Simulation summary

According to LAK on r2SCAN geometries, a Zn atom (bonded to 4 O; 3.74 Å from the defect) at an O vacancy (charge 0; the missing O was bonded to 1 In, 1 Ga and 1 Zn; nearest metals In at 1.4 Å, Ga at 1.4 Å, Zn at 2.6 Å, Zn at 3.4 Å and Zn at 3.5 Å) in a-InGaZnO4 (low density, 5.24 g/cc) (remark: such values missed their lab check; a learned potential made the glass) has a ⁶⁷Zn NMR quadrupolar coupling parameter C_Q of -17.2 MHz.